AsB₂N (space group P4̄m2, No. 115), under an applied pressure of 4 GPa
functional: PET-OMat-S (machine-learned potential)
frequency of the lowest Γ-point optical mode (negative values denote imaginary frequencies): 302.6 1/cm

ClH₄K₅ (space group Immm, No. 71)
functional: DFT (r2SCAN)
frequency of the lowest Γ-point optical mode (negative values denote imaginary frequencies): 46.47 1/cm
mean clamped-ion dielectric constant: 2.486
polarization-averaged long-wavelength refractive index: 1.577

Cu2InGaSe2Te2 (space group C2), +1.5% biaxial strain in the (001) plane
functional: PET-OMAD-S (machine-learned potential)
frequency of the lowest Γ-point optical mode (negative values denote imaginary frequencies): 53.29 1/cm

C₂Ge₃Sn₃ (space group R3m, No. 160)
functional: DFT (r2SCAN)
frequency of the lowest Γ-point optical mode (negative values denote imaginary frequencies): -29.59 1/cm

K2NaBi (space group P63/mmc), -3% biaxial strain in the (0001) plane, other dimensions held
functional: DFT (r2SCAN)
frequency of the lowest Γ-point optical mode (negative values denote imaginary frequencies): 33.05 1/cm

ScInS2 (space group R-3m)
functional: hybrid DFT (HSE06)
frequency of the lowest Γ-point optical mode (negative values denote imaginary frequencies): 46.21 1/cm

Nb7Pt (space group P4/mmm)
functional: DFT (r2SCAN)
frequency of the lowest Γ-point optical mode (negative values denote imaginary frequencies): 98.79 1/cm

Ba3PtAu2P3 (space group R32)
functional: hybrid DFT (HSE06)
frequency of the lowest Γ-point optical mode (negative values denote imaginary frequencies): 65.64 1/cm